Calculated properties

r2SCAN+rVV10 predicts that RbSmO2(0001) covered by Ir4Si5(100) (remark: this method failed a lab check: work of separation) has a work of separation of 0.503 J/m².
r2SCAN+rVV10 predicts that trigonal Si3N4(10-10) covered by Hf3AlN(010) (remark: this method failed a lab check: work of separation) has a work of separation of 4.66 J/m².
r2SCAN+rVV10 with HSE06 band edges gives the CuGaSe2(110)/orthorhombic CaSnO3(100) heterojunction a valence offset (film less substrate) of 3.30 eV and a conduction offset (film less substrate) of 0.454 eV.
r2SCAN+rVV10 with HSE06 band edges gives the SrF2(110)/Mg2NF(001) heterojunction, fit 3 a valence offset (film less substrate) of -4.86 eV and a conduction offset (film less substrate) of 0.534 eV.
r2SCAN with hybrid band edges gives a-La0.6Si0.4O1.46N0.16/4H-SiC (remark: a learned potential made the glass; this method failed a lab check: barrier for electrons) an electron barrier of 1.30 eV.
r2SCAN+rVV10 gives TiO2(100) (P4_2/mnm) covered by Pd5B2(100) (remark: this method failed a lab check: work of separation) a work of separation of 0.968 J/m².
r2SCAN predicts that YPa2C3 (space group I4_1/amd) has a density of 9.80 g/cm³, a cohesive energy of 7.18 eV/atom and a states at Fermi level of 0.49 per eV per atom.
r2SCAN+rVV10 gives SnO2(101) covered by Bi4Se3(0001), fit 2 (remark: this method failed a lab check: work of separation) a work of separation of 0.651 J/m².
r2SCAN+rVV10 with HSE06 band edges predicts that the orthorhombic SrZrO3(010)/SrTiO3(110) heterojunction has a valence offset (film less substrate) of -0.0209 eV and a conduction offset (film less substrate) of 1.95 eV. In experiments on the interface of SrZrO3 with SrTiO3, the valence band offset is 0.5 eV (SrTiO3's edge is the higher).
r2SCAN+rVV10 predicts that SrGd2O4(100) covered by MgBr2(0001) has a work of separation of 0.215 J/m², a shortest distance across of 3.13 Å and an interface dipole of 0.0859 eV.
r2SCAN gives Ta8Ge (space group R-3) a volume of 17.8 Å³ per atom.
r2SCAN+rVV10 predicts that SiC(110) (F-43m) covered by cubic GaN(110) has a work of separation of 6.00 J/m², a shortest distance across of 1.79 Å and an interface dipole of -0.968 eV.
r2SCAN+rVV10 with HSE06 band edges predicts that the MgO2H2(0001)/BeTe(111)B heterojunction, fit 2 has a valence offset (film less substrate) of -5.16 eV and a conduction offset (film less substrate) of -1.00 eV.
HSE06 + SOC predicts that a GaAsSb (Sb content 68.75%)/In0.1875Al0.6875Ga0.125As heterostructure, (001) orientation, at the in-plane lattice constant of In0.25Ga0.75As has an electron barrier from the first layer into the second of 0.0609 eV, a hole barrier from the first layer into the second of 1.13 eV, a theoretical first layer's gap of 0.727 eV and a theoretical second layer's gap of 1.91 eV.
r2SCAN+rVV10 with HSE06 band edges gives the MgBr2(0001)/In2Ge2O7(010) heterojunction a valence offset (film less substrate) of -0.181 eV and a conduction offset (film less substrate) of 1.40 eV.
r2SCAN+rVV10 with HSE06 band edges gives the BaF2(110)/KLaO2(10-14) heterojunction, fit 3 a valence offset (film less substrate) of -3.63 eV and a conduction offset (film less substrate) of 0.0748 eV.
r2SCAN+rVV10 gives MnF2(110) covered by Nb3Al2C(110) (remark: this method failed a lab check: work of separation) a work of separation of 1.27 J/m².
r2SCAN predicts that V2ReCo (space group P4_2/mmc) has a volume of 12.9 Å³ per atom.
r2SCAN+rVV10 gives V6C2N (space group P-31m) a magnetic moment of 0.00 μB per atom.
r2SCAN predicts that Ba2TiSnO6 (space group Amm2) (partner: Ag(001)) has a work of adhesion to Ag(001) by r2SCAN of 0.70 J/m² and a wetting ratio with Ag(001) by r2SCAN of 0.35.
r2SCAN+rVV10 with HSE06 band edges gives the GeSe(100)/Ag2BaSnSe4(001) heterojunction a valence offset (film less substrate) of -0.248 eV and a conduction offset (film less substrate) of 0.211 eV.
r2SCAN+rVV10 with HSE06 band edges gives CuAu3(111) deposited on hexagonal MoS2(0001) (remark: this method failed a lab check: a barrier's change between two metals on one substrate) an electron barrier of 0.538 eV and a hole barrier of 0.908 eV.
evGW0 from r2SCAN predicts that Y2ScAlO6 (space group P42) has a least direct gap by evGW0 of 7.56 eV.
r2SCAN+rVV10 predicts that SnO2(110) covered by TaTe4(100) has a shortest distance across of 2.15 Å and an interface dipole of -1.06 eV.
r2SCAN+rVV10 predicts that Sr3Sn2O7(100) covered by Al(110), fit 2 (remark: this method failed a lab check: work of separation) has a work of separation of 1.06 J/m².
r2SCAN+rVV10 gives 1L GeSe contacted by ZrN(100) a unrelaxed work of separation of 1.16 J/m², a spacing of 3.02 Å, a work function of the contact of 2.20 eV and a change of vacuum level on adding the sheet of 1.47 eV.
r2SCAN+rVV10 gives CsPbCl3(110) covered by K2O(110) a work of separation of 1.06 J/m², a shortest distance across of 2.07 Å and an interface dipole of -1.50 eV.
r2SCAN+rVV10 gives PrOBr(001) covered by BiOBr(001) a work of separation of 0.406 J/m², a shortest distance across of 3.64 Å and an interface dipole of -0.210 eV.
r2SCAN+rVV10 with HSE06 band edges gives Pm-3m VTc(100) on P42/mnm TiO2(100) (remark: this method failed a lab check: a barrier's change between two metals on one substrate) an electron barrier of 0.482 eV and a hole barrier of 2.89 eV.
r2SCAN+rVV10 with HSE06 band edges predicts that the ZnSe(110)/Cu3NbS4(110) heterojunction has a valence offset (film less substrate) of -0.203 eV and a conduction offset (film less substrate) of -0.439 eV.
r2SCAN+rVV10 gives Rh(111) on NbN(001) (rock salt structure) a work of separation of 3.61 J/m², a work of adhesion (at most twice the metal's surface energy) of 3.61 J/m², a contact angle of 69.3 degrees and a spacing of 2.15 Å.
r2SCAN+rVV10 with HSE06 band edges predicts that the ε-GaSe(0001)/NaNO3(0001) heterojunction has a valence offset (film less substrate) of 2.80 eV and a conduction offset (film less substrate) of -0.552 eV.